Computed values

r2SCAN meta-GGA gives Ru$_{3}$Zr$_{3}$SiP$_{2}$ in P-62m a bulk modulus B of 218 GPa. r2SCAN meta-GGA predicts that Au$_{7}$Sb$_{3}$ in Immm has an absorption cross section per unit volume of a small sphere in water from 400 to 700 nm of 10 μm²/μm³ and an absorption cross section per unit volume of a small sphere in water from 700 to 1350 nm of 1.9 μm²/μm³. r2SCAN meta-GGA gives RuRa$_{2}$LiO$_{6}$ in Fm-3m a density of states at the Fermi energy including spin-orbit interaction of 0.32 per eV per atom. r²SCAN+U shifted to the HSE06 gap gives SnCrO$_{4}$ in P2$_{1}$/c a RI at 589 nm (close to the ab-plane normal) of 2.76, a refractive index n along [010] at λ = 589 nm of 2.91 and a refractive index at 589 nm in a direction 3° from the a axis of 2.90. r2SCAN meta-GGA gives CoBa$_{3}$N$_{2}$F in P4/mmm a C11 of 98.7 GPa, a C12 of 49.6 GPa, a C13 of 24.4 GPa, a C33 of 191 GPa, a C44 of 18.5 GPa and a C66 of 43.7 GPa. HSE06 hybrid DFT predicts that Zn2Mn3O8 in P63mc has a calculated E$_{g}$ (direct) of 3.04 eV. r2SCAN meta-GGA gives Ni$_{12}$Mg$_{2}$P$_{7}$ in P-6 a color coordinate L* of 76, a color coordinate a* of 0.00, a CIE 1976 b* coordinate of 8 and a chroma C* of 8. r2SCAN meta-GGA predicts that RuNiCeGe$_{2}$ in P4/nmm has a bare plasma frequency ω$_{pl}$ of 2.60 eV, a √⟨v_F²⟩ of 2.75 ×10⁵ m/s, a product of resistivity and mean free path of 22.1 ×10⁻¹⁶ Ω m², a lowest Drude plasma frequency of 1.52 eV, a Drude plasma energy (maximum over directions) of 3.00 eV and a ρ$_{0λ}$ along the best axis of 16.8 ×10⁻¹⁶ Ω m².